Computed values

Crystal	Space group	Case	Theory	Result	measured
MoW3O12	I4mm	at 6 GPa	GGA-PBEsol	lattice parameter along the a axis 7.467 Å; lattice parameter c 7.744 Å; mass density 6.457 g/cm3; avg. NN distance rNN 1.819 Å; smallest first-neighbour distance of molybdenum 1.734 Å; d_max from Mo to its first coordination shell 1.878 Å	-
BaNa2NBr	P4/mmm	+3% biaxial strain in the (110) plane	GGA-PBEsol	lattice parameter along the a axis 4.830 Å; lattice parameter c 5.550 Å; mass density 3.559 g/cm3; avg. NN distance rNN 2.673 Å; smallest first-neighbour distance of barium 2.775 Å; d_max from Ba to its first coordination shell 2.775 Å	-
Ta2W2Se5Te3	P3m1	+4.5% biaxial strain in the (0001) plane	rev-vdW-DF2	lattice parameter along the a axis 3.616 Å; lattice parameter c 26.14 Å; mass density 8.452 g/cm3; avg. NN distance rNN 2.661 Å; smallest first-neighbour distance of selenium 2.604 Å; d_max from Se to its first coordination shell 2.650 Å	-
tetragonal TiPbO3	P4mm	-	rev-vdW-DF2	lattice parameter along the a axis 3.901 Å; lattice parameter c 4.208 Å; mass density 7.860 g/cm3; avg. NN distance rNN 2.013 Å	a = 3.902, c = 4.147 Å (tetragonal), density = 7.96 g/cm³